Simulation summary

r²SCAN gives niobium(II) sulfide (I4₁md) a density of states within about 0.2 eV of the Fermi level of 0.547 states/eV per atom, a mean Fermi velocity of 4.713 10⁵ m/s, a Drude plasma energy (mean over directions) of 4.866 eV, a Drude plasma energy (in the basal plane) of 5.293 eV, a Drude plasma energy (along c) of 3.874 eV and a resistivity times mean free path, ρλ (mean over directions) of 11.38 10⁻¹⁶ Ω m². PET-OMat-S (machine-learned potential) gives strontium gallium gold nitride (Sr₂GaAuN) (P4/mmm) a bulk modulus of 45 GPa. PBEsol gives nickel sulfide (Ni₃S) (Cmcm) a density of states within about 0.2 eV of the Fermi level of 0.926 states/eV per atom, a shear modulus (Hill average) of 60.52 GPa, a Young's modulus (Hill average) of 161.8 GPa, a Poisson's ratio (Hill average) of 0.337, a longitudinal speed of sound in a polycrystal of 5.659 km/s and a transverse speed of sound in a polycrystal of 2.806 km/s. vdW-DF-C09 predicts that the Sc-Ni-Al compound ScNi₃Al₄ (Im-3m) has a density of states within about 0.4 eV of the Fermi level of 0.807 states/eV per atom. PBEsol gives the Y-Ni-Ag-Zn compound YNiAgZn (R3m) a density of states within about 0.2 eV of the Fermi level of 0.576 states/eV per atom, a mean Fermi velocity of 5.059 10⁵ m/s, a shear modulus (Hill average) of 32.14 GPa, a Young's modulus (Hill average) of 86.13 GPa, an elastic constant C11 of 154.6 GPa and an elastic constant C12 of 85.93 GPa. r2SCAN+D3(BJ) gives BaMgB₂O₅ (C2) a lowest optical phonon at the zone centre (negative if imaginary) of 117.3 cm⁻¹, a mean electronic relative permittivity of 2.734 and a long-wavelength refractive index (mean over directions) of 1.653. LDA gives barium iron rhodium phosphide (BaFeRhP₂) (I-4m2) a volume of 18.0 Å³/atom. PBEsol+U predicts that silver chromium bismuth chloride (AgCr₂BiCl₈) (I422) (remark: not the ground state) has a net magnetic moment of 0.67 μB/atom.